Computed values

When Ga8PAs4Sb3 (Cm) is calculated with HSE06, the lattice constant a is 26.97 Å, the lattice constant b is 4.124 Å and the lattice constant c is 7.139 Å.
When Ir substituting for Si in beta-cristobalite SiO2 (I-42d) (25% Ir) is calculated with HSE06, the lattice constant a is 4.840 Å, the lattice constant c is 8.218 Å, the mean distance from the doped site to its 4 nearest neighbours is 1.890 Å and the change in volume per atom is 4.379 %.
We ran r²SCAN+D3(BJ) on Hf2ZrTiTe8 (C2/m) and found that its lattice constant a is 15.09 Å, its lattice constant b is 3.922 Å, its lattice constant c is 13.59 Å, its density is 7.018 g/cm³, its mean distance to the nearest neighbour is 2.840 Å and its β of the conventional cell is 116.9 °.
When antimony-site arsenic in double perovskite Ca₂ScSbO₆ (1-in-4 replacement) is calculated with r²SCAN, the lattice constant a is 5.464 Å, the lattice constant b is 5.599 Å, the lattice constant c is 9.522 Å, the mean distance from the doped site to its 6 nearest neighbours is 1.864 Å and the change in volume per atom is -1.891 %.
When molybdenum-site hafnium (site 1 of 5) in TaWMo₅ (I4mm) (1-in-25 replacement) is calculated with r²SCAN, the lattice constant a is 3.178 Å, the lattice constant c is 22.31 Å, the mean distance from the doped site to its 8 nearest neighbours is 2.807 Å and the change in volume per atom is 0.784 %.
When Se substituting for Te in Sc2AsTe (R-3m) (1 in 7) is calculated with r²SCAN, the lattice constant a is 3.967 Å, the lattice constant c is 19.89 Å, the mean distance from the doped site to its 6 nearest neighbours is 2.876 Å and the change in volume per atom is -1.443 %.
When strontium-site cadmium in SrCu₂O₃ (Cmmm) (1-in-6 replacement) is calculated with PBEsol, the lattice constant a is 3.905 Å, the lattice constant b is 11.41 Å, the lattice constant c is 3.434 Å, the mean distance from the doped site to its 8 nearest neighbours is 2.527 Å and the change in volume per atom is -1.976 %.
When Sc₅Pd₄Zn (P4/mmm) is calculated with r²SCAN, the lattice constant a is 3.293 Å, the lattice constant c is 16.58 Å, the density is 6.612 g/cm³, the mean distance to the nearest neighbour is 2.848 Å and the shortest distance between two atoms is 2.835 Å.